Computed values

r2SCAN+rVV10 gives monoclinic C3H5LiO2 (lithium propionate) (No. 14) an E_hull of 58 meV/atom, a cohesive energy per atom of 4.59 eV atom⁻¹ and a mass per unit volume of 1.36 g/cm3. r²SCAN gives Zr2Ni3CuGa2 (P3m1) a bulk modulus K of 158 GPa.